Simulation summary

rhombohedral ScAsO3 (space group No. 148) / r2SCAN+rVV10 / G-modulus 28 GPa / Young's modulus 70 GPa
rhombohedral FeZr6Br12 (space group No. 148) / r2SCAN+rVV10 / average volume per atom 27.4 Å3/atom